DFT results

r²SCAN gives the defect pair of interstitial oxygen and off-center fluorine substituting for rhodium in Rh (Fm-3m, no. 225) (supercell: 108 sites, separation: 2.81 Å, shared host neighbors: none, Rh neighbors: 3 for F, 4 for O) a closest O-Rh contact of 1.91 Å.